First-principles data

monoclinic Sr<sub>2</sub>Bi<sub>2</sub>O<sub>2</sub>Se<sub>3</sub> in C2/m by r²SCAN => F<sub>vib</sub> including zero-point energy at 50 K 30 meV atom⁻¹, F<sub>vib</sub> including zero-point energy at 100 K 24 meV atom⁻¹, F<sub>vib</sub> including zero-point energy at 200 K 0.0 meV atom⁻¹, F<sub>vib</sub> including zero-point energy at 298 K -34 meV atom⁻¹, F<sub>vib</sub> including zero-point energy at 600 K -182 meV atom⁻¹, F<sub>vib</sub> including zero-point energy at 1000 K -437 meV atom⁻¹
hexagonal C<sub>6</sub>O<sub>3</sub>N<sub>6</sub> in P6<sub>3</sub>/m by r2SCAN+rVV10 => average on-site IFC (C) 726 N/m, average on-site IFC (O) 444 N/m, average on-site IFC (N) 814 N/m
tetragonal BaAu<sub>2</sub>O<sub>4</sub> in I4<sub>1</sub>/a by r²SCAN => F<sub>vib</sub> including zero-point energy at 50 K 58 meV atom⁻¹, F<sub>vib</sub> including zero-point energy at 100 K 55 meV atom⁻¹, F<sub>vib</sub> including zero-point energy at 200 K 41 meV atom⁻¹, F<sub>vib</sub> including zero-point energy at 298 K 20 meV atom⁻¹, F<sub>vib</sub> including zero-point energy at 600 K -84 meV atom⁻¹, F<sub>vib</sub> including zero-point energy at 1000 K -277 meV atom⁻¹
monoclinic Mg<sub>2</sub>Pt<sub>3</sub>O<sub>8</sub> in C2/m, at a temperature of 300 K by r²SCAN => ω at 50% κ<sub>ph</sub> accumulation (100 nm grains) 94 cm-1, ω at 90% κ<sub>ph</sub> accumulation (100 nm grains) 195 cm-1
BaSi6 in Cmcm by r²SCAN => plasma frequency ω<sub>p</sub> 4.4 eV, root mean square electron velocity on the Fermi surface 0.64 ×10⁶ m/s, ω<sub>log</sub> 19 meV, coupling-weighted RMS phonon energy 28 meV, λ⟨ω²⟩ 490 meV², phonon energy at 50% of the integrated e-ph coupling strength λ 19 meV
monoclinic AgNb(PO<sub>4</sub>)<sub>2</sub> in C2/m, hole transport by HSE06 + spin-orbit coupling (remark: The holes are so heavy that they may hop rather than move in bands, which the calculation assumes) => S (600 K, doping 1e+18 cm⁻³) 810 uV/K, S (600 K, doping 1e+19 cm⁻³) 612 uV/K, S (600 K, doping 1e+20 cm⁻³) 413 uV/K, S (600 K, doping 1e+21 cm⁻³) 210 uV/K
Sr2CaBN3 in P4/mmm by r²SCAN => average vibrational frequency of the strontium atoms 145 cm-1, average vibrational frequency of the calcium atoms 166 cm-1, average vibrational frequency of the boron atoms 759 cm-1, average vibrational frequency of the nitrogen atoms 432 cm-1
Mg4Te3Se in R3m by r2SCAN+rVV10 => specific heat c<sub>v</sub> at 298 K 0.333 J/g·K
CdIn4As4S in R3m, holes by r2SCAN + spin-orbit coupling (remark: The undoped crystal's own electrons and holes change the coefficient by 10 μV/K or more up to 10¹⁸ per cm³ at 300 K, up to 10¹⁹ at 600 K and up to 10²⁰ at 900 K, and the second set's often at heavier doping and lower temperature too. Those values, of which some even have their sign reversed, hang on the gap, and on giving electrons and holes the same relaxation time. r2SCAN usually makes a gap too narrow. HSE06 gives these bands a gap of 0.39 eV) => highest power factor normalised by the relaxation time at 300 K with a Seebeck coefficient of magnitude no less than 100 microvolts per K 1.9 ×10¹⁰ W/(m K² s), highest power factor normalised by the relaxation time at 600 K with a Seebeck coefficient of magnitude no less than 100 microvolts per K 8.5 ×10¹⁰ W/(m K² s), highest power factor normalised by the relaxation time at 900 K with a Seebeck coefficient of magnitude no less than 100 microvolts per K 18 ×10¹⁰ W/(m K² s)
rhombohedral BiScS<sub>3</sub> in R3c, conduction electrons by HSE06 + spin-orbit coupling => highest power factor normalised by the relaxation time at 300 K with a Seebeck coefficient of magnitude no less than 100 microvolts per K 5.1 ×10¹⁰ W/(m K² s)
orthorhombic silver(I) selenide in P2<sub>1</sub>2<sub>1</sub>2<sub>1</sub> by r2SCAN + spin-orbit coupling (remark: The undoped crystal's own electrons and holes change the coefficient by 10 μV/K or more up to 10²⁰ per cm³ at 300 K, up to 10²⁰ at 600 K and up to 10²¹ at 900 K, and the second set's often at heavier doping and lower temperature too. Those values, of which some even have their sign reversed, hang on the overlap, and on giving electrons and holes the same relaxation time. r2SCAN can close a real gap. HSE06 gives these bands no gap) => thermoelectric power of the undoped crystal parallel to the a axis at 300 K 52 uV/K, thermoelectric power of the undoped crystal parallel to the a axis at 600 K 25 uV/K, thermoelectric power of the undoped crystal parallel to the a axis at 900 K 1 uV/K, Seebeck coefficient along b at zero doping and T = 300 K -67 uV/K, Seebeck coefficient along b at zero doping and T = 600 K -52 uV/K, Seebeck coefficient along b at zero doping and T = 900 K -40 uV/K
wurtz-stannite AgCd<sub>2</sub>GaS<sub>4</sub>, hole transport by HSE06 + spin-orbit coupling => S (600 K, doping 1e+18 cm⁻³) 657 uV/K, S (600 K, doping 1e+19 cm⁻³) 459 uV/K, S (600 K, doping 1e+20 cm⁻³) 271 uV/K, S (600 K, doping 1e+21 cm⁻³) 117 uV/K
trigonal elemental selenium, at a temperature of 300 K by r2SCAN+rVV10 => κ<sub>lat</sub> 2.3 W/m-K, κ<sub>lat</sub> without phonon-isotope scattering 2.4 W/m-K, lattice thermal conductivity at a crystallite size of 100 nm 1.9 W/m-K, phonon thermal diffusivity D<sub>ph</sub> 1.6 mm²/s, isochoric heat capacity per unit volume 1.48 MJ/(m³ K), heat-capacity-weighted anharmonic linewidth (% of frequency) 2.5 [expt.: thermal conductivity = 2.04 W/(m K) (300 K)]
α-boric oxide in P3<sub>1</sub>21 by r²SCAN => strongest IR peak position 1262 cm-1, highest infrared intensity among the vibrational modes 2419 km/mol, total IR intensity 5528 km/mol, largest ω<sub>LO</sub> among the polar modes 1588 cm-1
rhombohedral ordered Na<sub>0.5</sub>Li<sub>2.5</sub>Sn<sub>2</sub> in R3m, conduction electrons by r2SCAN + spin-orbit coupling (remark: The undoped crystal's own electrons and holes change the coefficient by 10 μV/K or more up to 10²¹ per cm³ at 300 K, up to 10²¹ at 600 K and up to 10²¹ at 900 K, and the second set's often at heavier doping and lower temperature too. Those values hang on the overlap, and on giving electrons and holes the same relaxation time. r2SCAN can close a real gap. HSE06 gives these bands no gap) => S (900 K, doping 1e+18 cm⁻³) -25 uV/K, S (900 K, doping 1e+19 cm⁻³) -25 uV/K, S (900 K, doping 1e+20 cm⁻³) -25 uV/K, S (900 K, doping 1e+21 cm⁻³) -25 uV/K
monoclinic molybdic oxide in Pc, hole transport by HSE06 + spin-orbit coupling => S (600 K, doping 1e+18 cm⁻³) 707 uV/K, S (600 K, doping 1e+19 cm⁻³) 509 uV/K, S (600 K, doping 1e+20 cm⁻³) 310 uV/K, S (600 K, doping 1e+21 cm⁻³) 114 uV/K
TlBa3US6 in R-3c, at 600 K by r2SCAN+rVV10 => phonon frequency below which 50% of the heat is carried 28 cm-1, phonon frequency below which 90% of the heat is carried 117 cm-1
Na2ZrSe3 in C2/m by r2SCAN + spin-orbit coupling => intrinsic carrier density at 900 K 1.1e+16 cm^-3
orthorhombic RbTaWO<sub>6</sub> in Ima2, at a temperature of 300 K by r²SCAN => 100 × F<sub>cubic</sub>/F<sub>harmonic</sub> at classical thermal displacements 15, 100 × τ<sub>4ph</sub>⁻¹/τ<sub>total</sub>⁻¹ for heat-carrying modes 16, percentage of κ<sub>lat</sub> carried by phonon coherences 26
CrV3Se6 in P-1, at 300 K by r²SCAN => median heat-carrier MFP 15 nm, median v<sub>g</sub> of heat-carrying phonons 2.3 km/s, median lifetime of the phonons responsible for heat conduction 6.3 ps
tetragonal LaNi<sub>2</sub>P<sub>2</sub> in I4/mmm by r²SCAN => average on-site IFC (La) 107 N/m, average on-site IFC (Ni) 108 N/m, average on-site IFC (P) 144 N/m
monoclinic scandium orthoniobate in C2/m, conduction electrons by HSE06 + spin-orbit coupling => peak τ-scaled power factor σS²/τ at 300 K 4.9 ×10¹⁰ W/(m K² s), peak τ-scaled power factor σS²/τ at 600 K 14 ×10¹⁰ W/(m K² s), peak τ-scaled power factor σS²/τ at 900 K 22 ×10¹⁰ W/(m K² s)
AgSb(SO4)2 in R-3, electrons by r2SCAN + spin-orbit coupling => peak τ-scaled power factor σS²/τ at 300 K 3.3 ×10¹⁰ W/(m K² s), peak τ-scaled power factor σS²/τ at 600 K 7.8 ×10¹⁰ W/(m K² s), peak τ-scaled power factor σS²/τ at 900 K 11 ×10¹⁰ W/(m K² s)
orthorhombic Ca<sub>3</sub>Ga<sub>4</sub>O<sub>9</sub> in Cmm2 by r²SCAN (remark: signs depend on the cell's orientation) => lattice contribution to the linear electro-optic coefficient r<sub>33</sub> -0.79 pm/V, lattice contribution to the linear electro-optic coefficient r<sub>51</sub> 0.56 pm/V, lattice contribution to the linear electro-optic coefficient r<sub>13</sub> -0.45 pm/V, lattice contribution to the linear electro-optic coefficient r<sub>23</sub> -0.27 pm/V, lattice contribution to the linear electro-optic coefficient r<sub>42</sub> -0.24 pm/V